{"formula": "AlRhIrO6", "sg": "P-31c", "xc": "DFT-r2SCAN", "V/N [Å^3/atom]": 10}